Computed values

A C atom (in C4H9O2Sb; bonded to 3 H and C; one of 2 alike) of the adsorbed product of the step O-Sb(OEt)2* + H → O-Sb(OEt)(OCHMe)* + H2 (earlier: Sb(OEt)3 binds at O-H and loses OEt as EtOH) on α-cristobalite SiO₂(101) slab with single (Q3) silanols at a coverage of 4.9 nm⁻² (coverage 0.61 × 10¹⁴ cm⁻²) was studied in PBEsol ΔSCF on r2SCAN+rVV10 geometries (remark: not checked against measurements; the product may have lower forms; less sure, as electrons probably drifted into a level that the hole pulls down), where its core-level C 1s binding-energy shift (relative to C bonded to 3 H and C in gaseous Sb(OEt)3) equals -0.13 eV.

A C atom (bonded to 3 H and N; one of 6 alike) of intact adsorbed HfCp(NMe2)3 on fluorinated monoclinic HfO₂(001) surface with 7.6 bridging F atoms per nm² (coverage 0.95 × 10¹⁴ cm⁻²) was studied in PBEsol ΔSCF on r2SCAN+rVV10 geometries (remark: not checked against measurements; one of several forms of this termination; the surface is metastable, as it has a lower form), where its C 1s core-level shift relative to C bonded to 3 H and one N in gas-phase CpHf(NMe2)3 equals -0.06 eV.

Within PBEsol ΔSCF on r2SCAN+rVV10 geometries, a C atom (bonded to 3 H and N; one of 3 alike) of intact adsorbed AlH3(NMe3) on hydroxylated α-Al₂O₃ (0001) facet with bridge-bonded OH at a surface concentration of 15.3/nm² (coverage 0.73 × 10¹⁴ cm⁻²) (remark: not checked against measurements) is found to have a core-level C 1s binding-energy shift (relative to C bonded to 3 H and N in gaseous AlH3(NMe3)) of -1.26 eV.